Simulation summary

r2SCAN+rVV10 predicts that Pd6Ba3Sb2As (space group P-3m1) has an unscreened free-carrier plasma energy ħω_p of 2.26 eV, a minimum unscreened plasma energy over polarizations of 1.73 eV, a lowest-energy plasmon of 10.28 eV, a solar absorptivity of the opaque material of 57 %, a visible light transmittance of a 10 nm film of 40 % and a width of the hyperbolic frequency range of 0.00 eV.